According to DFT (r2SCAN), P on O's site in α-quartz SiO2 [P3221] (net spin 1 μB at charge 0 and 0 μB at charge -1) (remark: such values missed their lab check) has a relaxation energy in charge state 0, from the equilibrium geometry of charge state -1 of 0.98 eV, a HR factor, q = 0, starting at the q = -1 geometry of 19, a ħΩ (charge 0, 0/-1 configuration coordinate) of 41 meV, a relaxation energy in charge state -1, from the equilibrium geometry of charge state 0 of 0.98 eV, a HR factor, q = -1, starting at the q = 0 geometry of 18 and a ħΩ (charge -1, 0/-1 configuration coordinate) of 42 meV.